According to PET-OMat-S (machine-learned potential), CuP2Pd (No. 164) has a highest zone-centre vibration of the computed cell of 300.0 cm⁻¹.